When the reaction Si3H8* → SiH3SiHSiH3* + H* on Si-terminated CoSi2(111) precovered with 2.7 Me-amd per nm² (1.49 nm² cell, Me-amd: N,N'-dimethylacetamidinate) is calculated with RPBE//rev-vdW-DF2 (remark: the layer has a lower arrangement that the search missed; the surface itself rearranges; the layer rearranges into a higher form than its reference, and a lower one may exist), the energy of the transition state relative to the gas-phase reactant is 1.60 eV. When one impact of a neutral 35 eV Ar atom on Mo(110), with half a layer of O in threefold hollows (2×1) (incident along the normal, aimed at a point 0.1 Å from the middle of the widest gap between the top atoms, on a line that passes 1.57 Å from Mo 0.1 Å below the top and 1.60 Å from Mo 0.1 Å below the top, slab at 0 K, depths below the host's highest atom, negative above it) is calculated with r2SCAN molecular dynamics (remark: one trajectory, not a mean), the kinetic energy of the slab (at 1 fs) is 0.00 eV, the kinetic energy of the slab (at 6 fs) is 0.00 eV, the kinetic energy of the slab (at 11 fs) is 0.00 eV, the kinetic energy of the slab (at 16 fs) is 0.01 eV, the kinetic energy of the slab (at 21.1 fs) is 0.10 eV and the kinetic energy of the slab (at 27.8 fs) is 1.70 eV.